DFT results

## XeF<sub>2</sub>/W(110), clean surface, coverage 0.88 per nm², reacted: split into Xe (on W) and 2 × F (on W), 2 Xe-F bonds opened
vdW-DF2 results
shortest bond from adsorbate F to surface W: 2.18 Å